{"formula": "Co3Pt3Cu", "sg": "R3m, No. 160", "case": "iron-for-cobalt substitution (FeCo) (site 1 of 3), x_Fe = 16.7%", "xc": "r²SCAN", "lattice constant a [Å]": 2.674, "lattice constant c [Å]": 45.40, "mean distance from the doped site to its 12 nearest neighbours [Å]": 2.641, "change in volume per atom [%]": 0.547}
{"formula": "InBi2Se4", "sg": "R-3m, No. 166", "xc": "r2SCAN+D3(BJ)", "lattice constant a [Å]": 4.149, "lattice constant c [Å]": 38.97, "density [g/cm³]": 7.276, "mean distance to the nearest neighbour [Å]": 2.866, "mean spacing of the layers [Å]": 12.99}
{"formula": "MgZrSb2", "sg": "P-3m1, No. 164", "case": "copper-for-magnesium substitution (CuMg), on 1 of 9 sublattice sites", "xc": "r²SCAN", "lattice constant a [Å]": 4.128, "lattice constant c [Å]": 6.848, "mean distance from the doped site to its 6 nearest neighbours [Å]": 2.852, "change in volume per atom [%]": -1.427}
{"formula": "Cu2Al3", "sg": "P-3m1, No. 164", "xc": "r²SCAN", "lattice constant a [Å]": 4.102, "lattice constant c [Å]": 4.994, "measured": "a = 4.106, c = 5.094 Å (τ3)"}